{"compound": "LaYO₃ (lanthanum yttriate)", "space_group": "C2/m", "system": "(001)-oriented surface, film 5.7 angstroms in thickness", "method": "vdW-DF-C09", "remark": "doubtful: it includes the strain energy of another functional's geometry", "surface energy [J/m2]": 1.03}
{"compound": "PtPdSi", "space_group": "C2/m", "system": "(010)-oriented surface, film 5.9 angstroms in thickness", "method": "DFT (PBE)", "remark": "doubtful: it includes the strain energy of another functional's geometry", "surface energy [J/m2]": 1.27}
{"compound": "VNiF", "space_group": "R3m", "system": "(11-20) surface, 5.2 Å film", "method": "PET-OMAD-S (machine-learned potential)", "surface energy [J/m2]": 1.47}
{"compound": "ZnAl2", "space_group": "Immm", "system": "(001) surface, 16.9 Å film", "method": "DFT-LDA", "remark": "doubtful: it includes the strain energy of another functional's geometry", "surface energy [J/m2]": 1.07}